Ru(CH3C(CH2)C(CH2)CH2) moiety bound to the (10-15) face of elemental ruthenium; r²SCAN+rVV10//rev-vdW-DF2 (remark: the same calculation in rev-vdW-DF2 missed its lab check); formation energy (against Ru(s), CH4(g) and H2(g)): 3.60 eV
Mo(OH)Cl4 adsorbed on Mo(110); optB88-vdW//rev-vdW-DF2 (remark: the same calculation in rev-vdW-DF2 missed its lab check; some starts fell apart, so it may be short-lived); formation energy (against Mo(s), HCl(g), H2O(g) and H2(g)): -6.86 eV